DFT results

compound & system & theory & remark & QCC C_Q for In-115 [MHz] & quadrupolar asymmetry parameter η$_Q$ \\
\hline
a-InGaZnO$_4$ (cooling rate 3 K/ps) & In atom (with a share of the trapped electrons; neighbours O at 2.21, 2.25, 2.28, 2.28 and 2.35 Å; nearest metal Ga at 2.81 Å; 1.78 Å from the defect) at an O vacancy (charge 0; the missing O was bonded to 2 In and 1 Ga; nearest metals Ga at 1.6 Å, In at 1.8 Å, In at 2.4 Å, Ga at 3.3 Å and Zn at 3.4 Å) & r2SCAN & such values missed their lab check, which had only other elements; a learned potential made the glass; the sign means little, as η is near 1 & 141 & 0.93 \\